DFT results

Compound; Symmetry; Case; Method; Median free path ℓ of the phonons that carry heat [nm]; Median vg of heat-carrying phonons [km/s]; Median lifetime of heat-carrying phonons [ps]
CaAl₂Se₂S₂; Cccm; T = 300 K; DFT (r2SCAN); 10; 2.5; 4.0
Ca2GeO4; Fddd; at 300 K; DFT (r2SCAN); 32; 3.3; 8.6
Ca₂NH (dicalcium nitride hydride); Fd3̄m; T = 300 K; DFT (r2SCAN); 69; 3.8; 13
La3YS6; R-3; at 600 K; r2SCAN+rVV10; 35; 2.1; 16
In2AlSb3; I-4m2; at 300 K; r2SCAN+rVV10; 220; 1.9; 110
Sr₂ZrO₄; Pbam; T = 300 K; DFT (r2SCAN); 31; 3.1; 8.4
La₂Zr₂O₇ (lanthanum zirconium oxide); C2/m; T = 600 K; DFT (r2SCAN); 14; 2.9; 4.3
NbSiO₄; I4₁/amd; T = 300 K; DFT (r2SCAN); 58; 4.6; 12
AgZnMn₄Se₈; F4̄3m; T = 300 K; DFT (r2SCAN); 48; 1.9; 21
Ba₇Ti₂Ta₄O₂₁; R3̄m; T = 600 K; DFT (r2SCAN); 9.3; 2.5; 3.7
Tb3Au3Sb4; I-43d; at 600 K; DFT (r2SCAN); 22; 1.8; 12
CaB₄S₇; Pmn2₁; T = 300 K; DFT (r2SCAN); 5.9; 2.4; 2.7
Sr₂AgPtO₆; P2₁/c; T = 300 K; DFT (r2SCAN); 15; 2.3; 5.4
La₂AlCrO₆; C2/m; T = 600 K; r2SCAN+U; 3.0; 3.1; 1.1
InGeO₃; P3̄1m; T = 600 K; DFT (r2SCAN); 91; 3.1; 27
Sr2MnHfSe5; Cmc21; at 600 K; r2SCAN+rVV10; 6.5; 1.7; 3.6
Mo₂O₃ (dimolybdenum trioxide); R3̄c; T = 600 K; r2SCAN+U; 41; 3.6; 10
K2CoSe2; Ibam; at 300 K; r2SCAN+rVV10; 17; 1.7; 7.9
CsKNaSb; P-3m1; at 300 K; r2SCAN+rVV10; 15; 1.5; 9.2
La₂MnN₃; Immm; T = 600 K; DFT (r2SCAN); 9.2; 3.1; 3.4
Y2Se2S; Immm; at 300 K; r2SCAN+rVV10; 41; 2.4; 14
TiAs₂O₇ (titanium pyroarsenate); C2/c; T = 600 K; DFT (r2SCAN); 16; 3.0; 4.6
KLaP₂S₆; P2₁/c; T = 600 K; DFT (r2SCAN); 10; 2.1; 4.6
ZnCr₂O₆; C2/m; T = 300 K; r2SCAN+U; 2.2; 2.8; 0.82
Mg₂ZnSeS₂; Cmc2₁; T = 600 K; DFT (r2SCAN); 56; 2.5; 22
InTa₇O₁₉; P6̄c2; T = 300 K; DFT (r2SCAN); 1.9; 2.2; 1.1
C₄H₄CdN₁₀; Pbcn; T = 300 K; r2SCAN+rVV10; 19; 2.5; 7.7
Sr2InAlO5; Cmc21; at 300 K; DFT (r2SCAN); 21; 2.8; 7.4
ZnTi(BO₃)₂; P2₁/c; T = 300 K; DFT (r2SCAN); 11; 3.6; 2.9
NiO₂ (nickel(IV) oxide); P6₃mc; T = 300 K; r2SCAN+U+rVV10; 220; 5.2; 26
α-germanium(II) selenide; Pnma; T = 600 K; r2SCAN+rVV10; 11; 1.7; 5.9
NaSmGeO4; Pnma; at 600 K; DFT (r2SCAN); 11; 2.6; 4.5